hexagonal Li2 Nb3 Tc3 Te6 (P-6) by r2SCAN+rVV10 -> energy of formation -0.53 eV per atom
orthorhombic B1 Fe1 Pd3 (Pnma) by r2SCAN meta-GGA -> volume 13.5 Å³ per atom
tetragonal F4 K1 La1 (I4_1/amd) by r2SCAN+rVV10 -> bulk modulus 64 GPa
Cs2CuTaSe4 (Fddd) by r2SCAN+rVV10 -> net moment 0.00 μB per atom
hexagonal Gd1 Pt5 (P6/mmm) by r2SCAN meta-GGA -> net moment 1.17 μB per atom
cubic Ba4 Fe3 Hf1 O12 (Im-3) by r2SCAN meta-GGA -> volume 13.0 Å³ per atom
LiAuB2S5 (C2221) by r2SCAN meta-GGA -> volume 21.6 Å³ per atom
orthorhombic I1 O4 Sm3 (Cmcm) by DFT (PBE) (remark: 4f moments left out) -> net moment 0.00 μB per atom